{"compound": "LiMn5Cl12", "space_group": "C2/m", "method": "r²SCAN+U+rVV10", "J_s [T]": 0.70}
{"compound": "TlMg2InCl6", "space_group": "C2/c", "method": "r²SCAN+rVV10", "volume per atom [Å^3/atom]": 28.9}
{"compound": "C12H8O4Pb", "space_group": "C2/c", "method": "r²SCAN+rVV10", "stiffness coefficient c11 [GPa]": 71.4, "stiffness coefficient c12 [GPa]": 30.7, "stiffness coefficient c13 [GPa]": 14.1, "stiffness coefficient c22 [GPa]": 29.4, "stiffness coefficient c23 [GPa]": 10.1, "stiffness coefficient c33 [GPa]": 26.7}
{"compound": "Y3C", "space_group": "Immm", "method": "r²SCAN+rVV10", "C-site V_zz [×10²¹ V/m²]": 0.55, "electric field gradient asymmetry η at the carbon nucleus": 0.65}